Calculated properties

Calculations on Li2YSbS4 (Imma, No. 74) with r²SCAN shifted to the HSE06 gap yield a long-wavelength refractive index of 2.74, a high-frequency dielectric constant ε∞ of 7.52, an optical constant n at 589 nm of 3.02, a long-wavelength refractive-index anisotropy of 0.039, a birefringence Δn at 589 nm of 0.078 and an E_onset (direct absorption, α = 1/μm) of 2.84 eV.

With r²SCAN+rVV10, we obtain for HfSe2IBr (P-1) a computed minimum vertical gap between the valence and conduction bands of 1.68 eV and a computed fundamental gap including spin–orbit effects of 1.57 eV.

Calculations on Ti2ReOs (Fm-3m, No. 225) with r²SCAN yield a Fermi-level density of states g(EF) in the presence of SOC of 0.65 per eV per atom.

Calculations on Y3Co2Pt (P4/mmm, No. 123) with r²SCAN yield a plasma frequency of 4.58 eV, an rms electron group velocity at EF of 6.51 ×10⁵ m/s, a figure of merit ρ0λ of 16.2 ×10⁻¹⁶ Ω m², a plasma frequency along the direction where it is lowest of 4.22 eV, a largest intraband plasma frequency of 4.76 eV and a ρλ product along the best axis of 14.6 ×10⁻¹⁶ Ω m².